{"formula": "In7GaP6Sb2", "sg": "Cm", "case": "Ge substituting for In (site 4 of 5), 1 in 14", "xc": "LDA", "remark": "doubtful: it includes the strain energy of another functional's geometry", "substitution energy [eV]": 0.9}
{"formula": "Cd2ZnSSe2", "sg": "Pm", "case": "Br substituting for Se (site 3 of 4), 1 in 8", "xc": "PBEsol", "substitution energy [eV]": 0.7}